Calculated properties

Within WC, Ru2WTa2 (I4mm) is found to have a mean density of states in a window of roughly ±0.2 eV centred on EF of 1.390 states/eV per atom.